First-principles data

Compound, Functional, Stark difference dipole [D]
"hBN with substitutional C at the B(0,0), B(1,0), B(1,1), B(2,1), N(-1,0), N(0,-1), N(0,0) and N(1,1) sites under (+1, 0)% strain", r2SCAN Berry phase and orbital centroids, 19.3